First-principles data

CdHgBe2S4 (P3m1), (11-20) surface, 9.3 Å film by PET-MAD-S 1.6 (machine-learned potential) -> γ_surf 0.08 J/m^2
Pt₃Au(001) surface (C2/c), 9.1 Å slab by PBE (remark: doubtful: it includes the strain energy of another functional's geometry) -> γ_surf 1.15 J/m^2